crystal, system, theory, isotropic ¹⁴N hyperfine coupling a [MHz], axial ¹⁴N hyperfine coupling b (A∥ = a + 2b) [MHz], quadrupole coupling eQVzz/h of ¹⁴N [MHz], net spin on the atom (in its Voronoi cell) [electrons]
aluminium nitride, "Li–Sc complex (Li_Al–Sc_Al), charge +1, spin 3/2, about Cs symmetry, nucleus: N with 3 Al at 1.89 to 1.92 Å and 1 Li at 2.07 Å, 3.53 Å from the atom with the most spin, mean of 2 alike", DD-PBE0 on HSE06 geometries, 6.17, 11.2, 5.33, 0.715